Computed values

According to harmonic transition-state theory on RPBE//rev-vdW-DF2, the elementary step CH3CH2OH* → CH3CH2O* + H* on CH2CHCH2-covered Ru(0001) with 2.9 preadsorbed CH2CHCH2 per nm² (surface cell area 1.02 nm²) (remark: any barrier to entering the layer is left out) has a log10 γ (reaction probability per gas-phase collision with the surface, no blocking by the layer, 300 °C) of -11.3.